Calculated properties

We ran r2SCAN meta-GGA on WNb2Ta3C6 [P3m1, #156] and found that its theoretical band gap is 0.00 eV.